Computed values

ScAl (Pm-3m, cubic), random vacancies on the Sc sublattice, 6.1 per 100 lattice sites, or 12% of the Sc sites
functional: DFT (PBEsol)
root-mean-square displacement of the atoms from their lattice sites: 0.26 Å
largest principal strain against the perfect crystal at equal volume (in any cell, uncertain by up to 2 points): 0.7 %

the gas-phase dissociative electron attachment e⁻ + Ge(O)H2 → GeH2⁻ + O
functional: r2SCAN-D4//ωB97X-D3(BJ)
remark: not checked against measurements
thermochemical threshold energy at 0 K: 3.41 eV

abstraction SiH2Cl2(g) + NH2(g) → SiHCl2(g) + NH3(g)
functional: PBE0-D3(BJ)//ωB97X-D3(BJ)
remark: the same calculation in ωB97M-V missed its lab check on activation energies
activation enthalpy at 298 K (from separated reactants, doublet path): -1.6 kJ/mol

bare Mo(110), C atom (bonded to 2 O and C, and to Mo of the surface) of intact adsorbed tBuCOOH, coverage 0.89 per nm²
functional: RPBE ΔSCF on r2SCAN+rVV10 geometries
remark: its lab check passed, but had no case like this
core-level C 1s binding energy (from the Fermi level, calibrated to one measured line): 286.41 eV

dissociation of gaseous VO(OH)⁻ into VO and OH⁻
functional: ωB97M-V//ωB97X-D3(BJ)
remark: not checked against measurements
dissociation energy at 0 K: 4.07 eV

Ga-doped rutile TiO2 with 4 Ga replacing Ti and 2 O vacancies per 8 formula units, lowest arrangement found, stress-free, space group P1, the ideal rutile cell's axes a ≤ b
functional: DFT-LDA
remark: not checked against measurements; the rutile cell is probably only metastable; undoped rutile TiO2 comes out much too soft; includes local shifts around the defects
mean polar displacement of Ti along a: 0.050 Å
mean polar displacement of Ti along b: 0.069 Å
mean polar displacement of Ti along c: 0.081 Å
ionic polarization from formal charges: 8.9 μC/cm²

underdense amorphous InGaZnO4 of density 5.24 g/cm³, O atom (bonded to 1 In, 1 Ga and 1 Zn; 3.06 Å from the defect) at an O vacancy holding one H (charge -1; as H on metal; the missing O was bonded to 2 In and 1 Ga; nearest metals Ga at 1.8 Å, In at 2.2 Å, In at 2.5 Å, Ga at 3.2 Å and In at 3.5 Å)
functional: LAK on r2SCAN geometries
remark: such values missed their lab check; a learned potential made the glass; metals trap two of the electrons, and in HSE06 such forms are almost never as stable as charge +1; includes a lasting rearrangement of the glass
quadrupole coupling C_Q of ¹⁷O: 4.81 MHz

2×1-reconstructed clean Ge(001), reaction SiHCl3(g) → SiHCl2* + Cl* (dissociative adsorption; the two halves go to the two atoms of one dimer) at whichever two nearby dimer atoms give the lowest path (bare Ge and bare Ge), 2.56 nm² cell
functional: HSE06-D3(BJ)//r2SCAN+rVV10
remark: not checked against measurements
adsorption energy before reaction (negative if bound): -0.59 eV
reaction energy (from the separated reactants to the product): -1.84 eV